Calculated properties

CoPtNi (No. 187)
functional: MACE-MPA-0 (machine-learned potential)
bulk modulus B0: 215 GPa

YNi2In (No. 51)
functional: r²SCAN
bulk modulus B0: 99 GPa

Y3ZrIr2Rh2 (No. 99), superlattice with a 2 + 2 repeat
functional: PET-OMAD-S (machine-learned potential)
bulk modulus B0: 131 GPa

HfZrIn6 (P4/nmm), 2 + 2 superlattice
functional: PET-OMat-S (machine-learned potential)
bulk modulus B0: 75 GPa